Al₃GaP₄ (space group P4̄3m), Co substituting for Al, atomically ordered alloy
functional: r2SCAN
Bader charge of the Co atom (defect charge +1): 0.45 e
Bader charge of the Co atom (defect charge -1): 0.62 e